bulk diffusion of Al in Ir by RPBE (remark: the same calculation in r2SCAN missed its lab check) => relative energy of substitutional Al, referenced to the most stable Al state there 0.00 eV, energy of the Al_Ir–V_Ir pair relative to the most stable Al state there 1.52 eV
Al diffusion along the coincidence interface of Mo(110) with Ta-terminated WC-type TaN(0001), matched at 15:14 surface cells, rotated by 0.4°, TaN strained by 1.4% and -0.7% by r2SCAN (remark: this method missed its lab check; an idealized interface) => relative energy of substitutional Al, referenced to the most stable Al state there 0.00 eV, energy of the Al_Mo–V_Mo pair relative to the most stable Al state there 2.80 eV
Al diffusion along the Σ13 (431)[-111] symmetric tilt grain boundary in fcc Cu by r2SCAN (remark: this method missed its lab check) => relative energy of substitutional Al, referenced to the most stable Al state there 0.00 eV, energy of the Al_Cu–V_Cu pair relative to the most stable Al state there 0.15 eV, energy of the Al interstitial/interstitialcy relative to the lowest-energy Al configuration there 0.16 eV